DFT results

compound	symmetry	system	theory	result
C18H8N4O2	C2/m	at 1 GPa	HSE06+D3	calculated minimum direct band gap 2.784 eV
Ce4Pt3GeIn2	Amm2	-	DFT (r2SCAN)	bulk modulus B0 97 GPa
Cd3PbSeTe3	Pmm2	(001)-plane biaxial strain: -0.5%	DFT (r2SCAN)	calculated band gap Eg 1.4 eV
Sn3Cr	I4/mmm	-	r2SCAN+rVV10	net spin moment 1.1 μB/atom